Computed values

[r2SCAN] amorphous InGaZnO_x (In/Ga/Zn molar ratio 2/3/1), Zn atom (neighbours O at 1.99, 2.00, 2.04, 2.13 and 2.25 Å; nearest metal Ga at 2.66 Å; 4.32 Å from the defect) at an O vacancy holding one H (charge 0; as H on metal; the missing O was bonded to 1 In, 2 Ga and 1 Zn; nearest metals Ga at 1.8 Å, Ga at 2.2 Å, In at 2.4 Å, Zn at 2.9 Å and Ga at 3.6 Å) (remark: a learned potential made the glass; it may ionize in a larger cell; this form is never the stable one in HSE06): local s spin magnetization inside the PAW sphere = 0.014 electrons, p-orbital spin population in the atom's PAW sphere = 0.014 electrons, nd↑ − nd↓ in the atom's PAW sphere = 0.016 electrons
[LAK on r2SCAN geometries] amorphous In-Ga-Zn oxide (In:Ga:Zn = 1:4:1), Ga atom (neighbours O at 1.84, 1.94, 2.00 and 2.06 Å; H at 1.57 Å; nearest metal Ga at 2.92 Å; 1.57 Å from the defect) at an O vacancy with one H 2.3 Å away (charge 0; as H on metal; the missing O was bonded to 1 In and 2 Ga; the metals nearest to the vacant site are Ga at 1.7 Å, Ga at 2.0 Å, In at 2.2 Å, Zn at 3.1 Å and Ga at 3.2 Å) (remark: a learned potential made the glass; this form is never the stable one in HSE06): local s spin magnetization inside the PAW sphere = -0.006 electrons, p-orbital spin population in the atom's PAW sphere = 0.003 electrons, nd↑ − nd↓ in the atom's PAW sphere = 0.011 electrons
[LAK on r2SCAN geometries] low-density amorphous InGaZnO₄ (4.75 g/cm³), In atom (neighbours O at 2.06, 2.09, 2.18, 2.20 and 2.23 Å; nearest metal Zn at 2.95 Å; 6.76 Å from the defect) at an O vacancy with one H 3.1 Å away (charge 0; as H on metal; the missing O was bonded to 1 In, 1 Ga and 1 Zn; the metals nearest to the vacant site are In at 1.7 Å, Zn at 2.2 Å, Zn at 3.2 Å, In at 3.4 Å and Ga at 3.4 Å) (remark: a learned potential made the glass; this form is never the stable one in HSE06): local s spin magnetization inside the PAW sphere = 0.001 electrons, p-orbital spin population in the atom's PAW sphere = 0.000 electrons, nd↑ − nd↓ in the atom's PAW sphere = 0.000 electrons
[r2SCAN] amorphous Ga-Zn oxide (Ga:Zn = 5:1), Ga atom (neighbours O at 1.80, 1.83, 1.88 and 1.89 Å; nearest metal Ga at 3.07 Å; 4.41 Å from the defect) at an O vacancy with one H 2.3 Å away (charge 0; as H on metal; the missing O was bonded to 3 Ga; the metals nearest to the vacant site are Ga at 1.6 Å, Ga at 1.7 Å, Ga at 1.9 Å, Zn at 3.2 Å and Ga at 3.3 Å) (remark: a learned potential made the glass; this form is never the stable one in HSE06): local s spin magnetization inside the PAW sphere = 0.011 electrons, p-orbital spin population in the atom's PAW sphere = 0.011 electrons, nd↑ − nd↓ in the atom's PAW sphere = 0.002 electrons
[r2SCAN] amorphous In-Ga-O with In:Ga = 1:5, In atom (neighbours O at 2.01, 2.05, 2.12, 2.14 and 2.35 Å; nearest metal Ga at 2.99 Å; 5.05 Å from the defect) at an O vacancy with one H 3.1 Å away (charge 0; as a hydroxyl; the missing O was bonded to 1 In and 2 Ga; the metals nearest to the vacant site are Ga at 1.5 Å, Ga at 1.5 Å, Ga at 3.0 Å, In at 3.0 Å and In at 3.4 Å) (remark: a learned potential made the glass; this form is never the stable one in HSE06): local s spin magnetization inside the PAW sphere = 0.009 electrons, p-orbital spin population in the atom's PAW sphere = 0.000 electrons, nd↑ − nd↓ in the atom's PAW sphere = 0.002 electrons
[r2SCAN] Ga₂O₃ in the amorphous state, Ga atom (neighbours O at 1.86, 1.99, 2.02 and 2.03 Å; nearest metal Ga at 2.92 Å; 1.67 Å from the defect) with the most spin in its sphere at an O vacancy holding one H (charge 0; as H on metal; the missing O was bonded to 3 Ga; nearest metals Ga at 1.5 Å, Ga at 1.7 Å, Ga at 2.7 Å, Ga at 2.8 Å and Ga at 3.4 Å) (remark: a learned potential made the glass; this form is never the stable one in HSE06): local s spin magnetization inside the PAW sphere = 0.126 electrons, p-orbital spin population in the atom's PAW sphere = 0.105 electrons, nd↑ − nd↓ in the atom's PAW sphere = 0.009 electrons
[HSE06 on r2SCAN geometries] amorphous Ga-Zn-O with Ga:Zn = 1:2, Zn atom (neighbours O at 1.90, 2.00, 2.05 and 2.16 Å; nearest metal Zn at 2.78 Å; 5.09 Å from the defect) at an O vacancy holding one H (charge 0; as H on metal; the missing O was bonded to 1 Ga and 3 Zn; nearest metals Ga at 2.0 Å, Zn at 2.0 Å, Zn at 2.3 Å, Zn at 2.4 Å and Ga at 3.6 Å) (remark: a learned potential made the glass; this form is never the stable one in HSE06): local s spin magnetization inside the PAW sphere = 0.002 electrons, p-orbital spin population in the atom's PAW sphere = 0.001 electrons, nd↑ − nd↓ in the atom's PAW sphere = 0.000 electrons
[r2SCAN] amorphous InGaZnO_x (In/Ga/Zn molar ratio 4/2/3), In atom (neighbours O at 2.11, 2.13, 2.14, 2.15 and 2.18 Å; nearest metal Zn at 3.11 Å; 7.48 Å from the defect) at an O vacancy holding one H (charge 0; as H on metal; the missing O was bonded to 2 In and 1 Zn; nearest metals Zn at 1.8 Å, In at 1.8 Å, In at 3.3 Å, Ga at 3.5 Å and In at 3.5 Å) (remark: a learned potential made the glass; it may ionize in a larger cell; this form is never the stable one in HSE06): local s spin magnetization inside the PAW sphere = 0.004 electrons, p-orbital spin population in the atom's PAW sphere = 0.002 electrons, nd↑ − nd↓ in the atom's PAW sphere = 0.000 electrons
[HSE06 on r2SCAN geometries] amorphous InGaZnO_x (In/Ga/Zn molar ratio 2/1/1), In atom (neighbours O at 2.08, 2.10, 2.12 and 2.38 Å; nearest metal Ga at 3.13 Å; 1.92 Å from the defect) with the most spin in its sphere at an O vacancy with one H 2.3 Å away (charge 0; as H on metal; the missing O was bonded to 4 In; the metals nearest to the vacant site are In at 1.9 Å, In at 2.3 Å, In at 2.6 Å, In at 2.8 Å and In at 3.5 Å) (remark: a learned potential made the glass; this form is never the stable one in HSE06): local s spin magnetization inside the PAW sphere = 0.122 electrons, p-orbital spin population in the atom's PAW sphere = 0.084 electrons, nd↑ − nd↓ in the atom's PAW sphere = 0.006 electrons
[LAK on r2SCAN geometries] amorphous InGaZnO_x (In/Ga/Zn molar ratio 2/1/2), O atom (neighbours Ga at 1.96 Å (which has 3 O), Ga at 2.06 Å (5 O), In at 2.16 Å (5 O), Zn at 2.16 Å (5 O); 4.1 Å from the defect) at an O vacancy holding one H (charge 0; as H on metal; the missing O was bonded to 2 Ga and 1 Zn; nearest metals Ga at 1.7 Å, Zn at 1.9 Å, Ga at 2.3 Å, Zn at 3.0 Å and In at 3.4 Å) (remark: a learned potential made the glass; it may ionize in a larger cell; this form is never the stable one in HSE06): local s spin magnetization inside the PAW sphere = 0.008 electrons, p-orbital spin population in the atom's PAW sphere = 0.050 electrons
[HSE06 on r2SCAN geometries] amorphous Ga-Zn-O with Ga:Zn = 2:1, O atom (neighbours Ga at 1.86 Å (which has 4 O), Ga at 1.98 Å (5 O), Ga at 2.00 Å (4 O), Ga at 2.14 Å (4 O); 3.1 Å from the defect) at an O vacancy (charge +1; the missing O was bonded to 2 Ga and 1 Zn; nearest metals Ga at 1.7 Å, Zn at 2.3 Å, Ga at 3.1 Å, Ga at 3.3 Å and Ga at 3.4 Å) (remark: a learned potential made the glass; it may ionize in a larger cell; this form is never the stable one in HSE06): local s spin magnetization inside the PAW sphere = 0.008 electrons, p-orbital spin population in the atom's PAW sphere = 0.041 electrons
[LAK on r2SCAN geometries] amorphous InGaZnO_x (In/Ga/Zn molar ratio 1/1/2), In atom (neighbours O at 2.07, 2.12, 2.12, 2.18 and 2.18 Å; nearest metal Zn at 2.91 Å; 4.66 Å from the defect) at an O vacancy with one H 3.4 Å away (charge 0; as H on metal; the missing O was bonded to 1 Ga and 3 Zn; the metals nearest to the vacant site are Zn at 1.8 Å, Ga at 1.8 Å, Zn at 2.9 Å, Zn at 3.4 Å and Zn at 3.4 Å) (remark: a learned potential made the glass; this form is never the stable one in HSE06): local s spin magnetization inside the PAW sphere = 0.001 electrons, p-orbital spin population in the atom's PAW sphere = 0.002 electrons, nd↑ − nd↓ in the atom's PAW sphere = 0.001 electrons
[r2SCAN] amorphous In-Ga-O with In:Ga = 1:2, In atom (neighbours O at 2.09, 2.15, 2.17, 2.18, 2.20 and 2.30 Å; nearest metal In at 3.04 Å; 4.76 Å from the defect) at an O vacancy (charge +1; the missing O was bonded to 3 Ga; nearest metals Ga at 1.6 Å, Ga at 1.8 Å, Ga at 2.1 Å, In at 3.1 Å and Ga at 3.6 Å) (remark: a learned potential made the glass; it may ionize in a larger cell; this form is never the stable one in HSE06): local s spin magnetization inside the PAW sphere = 0.004 electrons, p-orbital spin population in the atom's PAW sphere = 0.001 electrons, nd↑ − nd↓ in the atom's PAW sphere = 0.001 electrons
[HSE06 on r2SCAN geometries] amorphous In-Ga-O with In:Ga = 3:1, In atom (neighbours O at 2.08, 2.08, 2.14, 2.18 and 2.29 Å; nearest metal In at 3.11 Å; 3.27 Å from the defect) at an O vacancy with one H 3.2 Å away (charge 0; as H on metal; the missing O was bonded to 4 In; the metals nearest to the vacant site are In at 1.9 Å, In at 2.0 Å, In at 2.4 Å, In at 3.8 Å and In at 3.8 Å) (remark: a learned potential made the glass; it may ionize in a larger cell; this form is never the stable one in HSE06): local s spin magnetization inside the PAW sphere = 0.006 electrons, p-orbital spin population in the atom's PAW sphere = 0.004 electrons, nd↑ − nd↓ in the atom's PAW sphere = 0.001 electrons
[LAK on r2SCAN geometries] amorphous In-Ga-Zn oxide (In:Ga:Zn = 5:1:3), Ga atom (neighbours O at 1.79, 1.82 and 1.89 Å; nearest metal Zn at 3.14 Å; 2.32 Å from the defect) with the most spin in its sphere at an O vacancy holding one H (charge 0; as H on metal; the missing O was bonded to 1 Ga and 2 Zn; nearest metals Zn at 1.6 Å, Zn at 2.0 Å, Ga at 2.3 Å, In at 3.1 Å and Ga at 3.4 Å) (remark: a learned potential made the glass; it may ionize in a larger cell; this form is never the stable one in HSE06): local s spin magnetization inside the PAW sphere = 0.067 electrons, p-orbital spin population in the atom's PAW sphere = 0.076 electrons, nd↑ − nd↓ in the atom's PAW sphere = 0.012 electrons
[HSE06 on r2SCAN geometries] amorphous In-Ga-Zn oxide (In:Ga:Zn = 3:1:1), H atom (neighbours Zn at 1.75 Å (which has 3 O), In at 1.85 Å (3 O); nearest O at 2.27 and 2.63 Å) at an O vacancy with one H 2.2 Å away (charge 0; as H on metal; the missing O was bonded to 2 In and 1 Ga; the metals nearest to the vacant site are In at 1.7 Å, Ga at 1.9 Å, In at 2.9 Å, Zn at 3.2 Å and In at 3.4 Å) (remark: a learned potential made the glass; it may ionize in a larger cell; this form is never the stable one in HSE06): local s spin magnetization inside the PAW sphere = 0.062 electrons